Calculated properties

Ag2 Al3 Sr1 (space group P6/mmm) was studied in HSE12, where its calculated band-gap energy equals 0.00 eV.

Within mBJ, chalcopyrite BeSiN2 (space group I-42d) (-1% biaxial strain in the (110) plane) is found to have a calculated band-gap energy of 5.06 eV.

Within revTPSS, Ta1 W3 (space group R-3m) is found to have a calculated band-gap energy of 0.00 eV.

Ge1 Si1 (space group Imm2) (at a pressure of 1 GPa) was studied in DFT (LDA), where its calculated band-gap energy equals 0.00 eV. As measured, Si0.5Ge0.5 (alloy, amorphous) has an optical gap of 1.45 eV (film, hydrogenated a-Si,Ge:H, about 50 at.% Ge, glow discharge, Tauc plot).

Ga1 Ni6 Ta1 (space group P-6m2) was studied in DFT (LDA), where its calculated band-gap energy equals 0.00 eV.

Al2 Ga1 Sb3 (space group Immm) was studied in DFT-HSE06, where its calculated band-gap energy equals 0.00 eV.

Within DFT-HSE06, Ge1 Pt1 Zr1 (space group F-43m) (biaxial ε_∥ = -1.5%, (001) plane) is found to have a calculated band-gap energy of 1.53 eV.

GaSnSe3 (space group P-31m) was studied in r2SCAN+rVV10, where its calculated band-gap energy equals 0.22 eV.